DFT results

compound  space group  functional  result
KZrS$_{2}$F  P2$_{1}$/m  r2SCAN  Zr–F nearest-neighbor distance 2.00 Å; Zr–S nearest-neighbor distance 2.52 Å; K–F nearest-neighbor distance 2.60 Å
V$_{6}$SiP  Pm$\bar{3}$  r2SCAN  first-neighbor distance r(V–V) 2.28 Å; V–P nearest-neighbor distance 2.59 Å; V–Si nearest-neighbor distance 2.60 Å
KInSbH  R3m  r2SCAN+rVV10  In–H nearest-neighbor distance 1.82 Å; K–H nearest-neighbor distance 2.81 Å; In–Sb nearest-neighbor distance 2.82 Å
SrGeF  R-3m  r2SCAN  Sr–F nearest-neighbor distance 2.50 Å; first-neighbor distance r(Ge–Ge) 2.57 Å
CdMn$_{2}$Cl$_{6}$  C2/m  r2SCAN+U+rVV10  Mn–Cl nearest-neighbor distance 2.54 Å; Cd–Cl nearest-neighbor distance 2.62 Å
La$_{3}$ThN$_{4}$  Cmmm  r2SCAN  Th–N nearest-neighbor distance 2.53 Å; La–N nearest-neighbor distance 2.63 Å
Zr2AsP  R3m  r2SCAN  Zr–P nearest-neighbor distance 2.59 Å; Zr–As nearest-neighbor distance 2.78 Å
Nb$_{6}$NiRu  I4/mmm  r2SCAN  Nb–Ni nearest-neighbor distance 2.76 Å; Nb–Ru nearest-neighbor distance 2.76 Å; first-neighbor distance r(Nb–Nb) 2.81 Å